CrMnLiBr$_{6}$ (R3, #146); r²SCAN; ρ 4.29 g/cm³; formation energy with respect to competing phases 66 meV atom⁻¹; cohesive energy (E$_{coh}$) 3.03 eV per atom